Q: What does r2SCAN+rVV10 give for Cu3La4Sb8 (P-4m2)?
A: The La 5d electron count per atom (filled states) is 2.2, the occupied La 5d band center relative to the Fermi level is -2.54 eV, the La 4f electron count per atom (filled states) is 0.2, the occupied La 4f band center relative to the Fermi level is -1.48 eV, the Cu 3d electron count per atom (filled states) is 9.7 and the occupied Cu 3d band center relative to the Fermi level is -3.17 eV.

Task: estimate the DFT-r2SCAN result for Pt8RhV2 (C2/m).
Answer: total DOS at the Fermi energy calculated with SOC 0.93 per eV per atom and cohesive energy with SOC 5.42 eV per atom

Task: estimate the DFT-r2SCAN result for La2Co3IrAs4 (P-4m2).
Answer: shortest Co–As bond length 2.36 angstrom, shortest Ir–As bond length 2.50 angstrom and shortest La–As bond length 3.14 angstrom

Q: What does DFT-HSE06 give for Ba2Cu3F14Sr (C2/c)?
A: The theoretical band gap is 1.96 eV.

Task: estimate the DFT-r2SCAN result for AlAu8Zn2 (C2/m).
Answer: mean Bader charge on gold atoms -0.42 e, mean Bader charge on zinc atoms 0.68 e and mean Bader charge on aluminum atoms 2.02 e

Q: What does DFT-r2SCAN give for LiTl2SbO6 (R3)?
A: The hole effective mass m_h* in the (001) plane is 2.8 m0 and the c-axis hole mass m_h,c is 6.2 m0.

Q: What does r2SCAN+U give for GaVF4 (C2/c)?
A: The m_h* (5° from c) is 4.0 m0, the hole mass along the b-axis is 4.4 m0 and the hole mass 5° off the bc-plane normal is 24 m0.

Task: estimate the r2SCAN+U result for LiNiO6Pt2 (C2/m).
Answer: ΔH_f -1.01 eV per atom